DFT results

Calculations on TaWCuAl3 (P63mc) with r²SCAN yield a root-mean-square Fermi velocity of 4.85 10⁵ m/s, a plasma frequency along a of 3.27 eV, a plasma frequency along b of 3.27 eV and a plasma frequency along c of 3.20 eV.
Calculations on ReIr2 (Cmcm) with r²SCAN yield a root-mean-square Fermi velocity of 6.05 10⁵ m/s, a plasma frequency along a of 7.49 eV, a plasma frequency along b of 3.91 eV and a plasma frequency along c of 5.58 eV.
Calculations on Ac2Al9 (Cmcm) with r²SCAN yield a root-mean-square Fermi velocity of 5.71 10⁵ m/s, a plasma frequency along a of 4.25 eV, a plasma frequency along b of 2.24 eV and a plasma frequency along c of 4.71 eV.
With r²SCAN, we obtain for Ba2Al9 (R-3c) a root-mean-square Fermi velocity of 6.72 10⁵ m/s, a plasma frequency along a of 2.95 eV, a plasma frequency along b of 2.95 eV and a plasma frequency along c of 4.67 eV.